First-principles data

ZnSc2O4 (Fd-3m), (111) surface, ending in half a plane of Sc over Zn, from the bulk band edges by HSE06 => IP 5.12 eV